Calculated properties

* HfZrBr2Cl6 in P1: LDA (remark: doubtful: it includes the strain energy of another functional's geometry) E_mix (ref. HfZrCl8 and HfZrBr8, both P2) -2.528 meV per atom